According to HISS, a Ga dangling bond (backed by two As and one O) with Mg in place of the Ga near the interface of Al2O3 on Ga-terminated GaAs(001) (0.7 Å below interface 1 on the GaAs side, top Al<sub>2</sub>O<sub>3</sub>/cation-terminated GaAs(001) interface) (remark: one site in one model; the defect moves or rebonds away from this site; a hybrid's energy for a metal is a doubtful reference; not checked against measurements) has a passivation reaction energy (negative if exothermic) exchanging atoms with hcp Mg and α-Ga (Fermi level at mid-gap of GaAs) of -2.01 eV.